Computed values

crystal, system, method, remark, "log10 of the equilibrium fractional coverage by the intact molecule, ignoring reactions (250 °C)"
OH-terminated amorphous SiO₂ (4.1 OH nm⁻²), "SiH3(NSi2H6) adsorbed, 1.45 nm² periodic slab, gas held at 10 Pa", transition-state theory on rev-vdW-DF2//r2SCAN+rVV10, not checked against measurements; one patch of a glass that a learned potential made; the slab has a lower form, -7.8
Ru(0001) (clean surface), "(benzene)(1,3-cyclohexadiene)ruthenium adsorbed on a full inhibitor layer of aniline (bound by aniline → C6H6N* + ½ H2; 1.9 per nm²), 1.57 nm² periodic slab, gas held at 10 Pa", transition-state theory on r2SCAN+rVV10, not checked against measurements; with estimated vibrations, -4.6